Simulation summary

When Pd$_2$AuIn$_2$ [P4/mbm, No. 127] is calculated with r2SCAN, the formation energy is -0.43 eV atom⁻¹.
When IrNiSi [P4/nmm, No. 129] is calculated with LDA (remark: doubtful: it includes the strain energy of another functional's geometry), the formation energy is -0.53 eV atom⁻¹.